Simulation summary

We ran SevenNet-l3i5 (machine-learned potential) on trigonal SnZnO<sub>2</sub> (#156) and found that its volume is 16.1 Å³ per atom.